Simulation summary

ordered AlP0.5As0.5 (Pmn2_1), (110) face, slab thickness = 6.8 Å by PBE → calculated band gap 1.79 eV
ordered Sc0.5Ga0.5N (Pmmn) by HSE06 → calculated band gap 2.68 eV
Al5InP3As3 (Cm) by HSE06@PBE → calculated band gap 1.93 eV
ordered Mo0.5W0.5Si2 (Cmmm), (100) face, slab thickness = 9.0 Å by SCAN → calculated band gap 0.00 eV
zinc-blende Si0.5Ge0.5, (110) face, H-passivated thin film, t = 7.9 Å by PBE0@PBE → calculated band gap 2.49 eV; vs expt.: Si0.5Ge0.5 (alloy, amorphous): optical gap = 1.43 eV (film, hydrogenated a-Si,Ge:H, about 50 at.% Ge, magnetron sputtered, Tauc plot)
LiO4I (I4_1/a) by HSE06@PBE → calculated band gap 3.63 eV
HfZr2TiN2 (Amm2), (010) surface, 3.8 Å film by vdW-DF-C09 → calculated band gap 0.00 eV
SnPt2S2Se4 (C2), nanosheet, 2-layer by rev-vdW-DF2 → calculated band gap 1.13 eV